DFT results

LDA run on Cd₄GeTe₅ in #166 (remark: doubtful: it includes the strain energy of another functional's geometry) finished: energy of formation = -0.22 eV per atom
HSE06+D3(BJ) run on HgB₂C₈N₈ in #164 finished: calculated band gap = 6.31 eV
r2SCAN+D3(BJ)-ATM run on W₄Se₆TeS in #1 finished: density of states within about 0.4 eV of the Fermi level = 0.213 states/eV per atom
PBEsol run on Rh7Tl in Fm-3m finished: volume = 14.3 Å³ per atom
r²SCAN run on intermetallic TaAlRu in #51 finished: volume = 15.5 Å³ per atom
LDA run on PtIn₂GeO₆ in #146, +1.2% axial strain in the [0001] direction finished: volume = 11.6 Å³ per atom
HSE06 run on Ti6Ge2Si in P-62m finished: calculated band gap = 0.00 eV
rev-vdW-DF2 run on intermetallic V₃In in #123 finished: elastic constant C13 = 106.2 GPa, elastic constant C33 = 193.3 GPa, elastic constant C44 = 72.41 GPa, Poisson's ratio (Hill average) = 0.293, longitudinal speed of sound in a polycrystal = 5.686 km/s, transverse speed of sound in a polycrystal = 3.077 km/s